First-principles data

crystal, method, remark, result
Pm-3m FeCo(110) on P-62m TaN(10-10), r²SCAN+rVV10, -, interface separation energy 3.72 J/m^2; closest atomic contact across the interface 2.06 Å; contact potential across the interface 0.37 eV
PtAl (111)/CaMg2Sb2 (0001) interface, r²SCAN+rVV10, this method failed a lab check: work of separation, interface separation energy 1.92 J/m^2
AuSn (0001)/MgCu2 (111) interface, r²SCAN+rVV10, the work of separation and contact potential missed their lab checks, interface separation energy 2.15 J/m^2; contact potential across the interface -0.51 eV
"I-42d ZnSnP2(101) on I-42d CuInSe2(101), fit 2", r²SCAN+rVV10, -, interface separation work (W_sep) 1.09 J/m^2; interfacial dipole 0.15 eV
"AlP (100)/GaP (100) interface, lattice match 2", r²SCAN+rVV10, -, interface separation work (W_sep) 3.07 J/m^2
I41md NbAs(001) on P213 RuGe(100), r²SCAN+rVV10, this method failed a lab check: work of separation, interface separation energy 2.54 J/m^2
MgAg (110)/SrAl4O7 (001) interface, r²SCAN+rVV10, this method failed a lab check: work of separation, interface separation energy 1.14 J/m^2
ZrTe3 (001)/SiO2 (100) (I-42d) interface, r²SCAN+rVV10, this method failed a lab check: work of separation, interface separation energy 0.18 J/m^2
Pd3S (001)/XeF3 (010) interface, r²SCAN+rVV10, this method failed a lab check: work of separation, interface separation energy 1.43 J/m^2
HfH2 (112)/Y2Ge2O7 (001) interface, r²SCAN+rVV10, this method failed a lab check: work of separation, interface separation energy 2.01 J/m^2
Al6Ge5 (10-11)/Si2N2O (100) interface, r²SCAN+rVV10, -, interface separation energy 2.53 J/m^2; interfacial dipole -0.34 eV
P (010)/SiO2 (101) (I-42d) interface, r²SCAN+rVV10, -, interface separation energy 0.16 J/m^2; closest atomic contact across the interface 2.92 Å; interfacial dipole 0.24 eV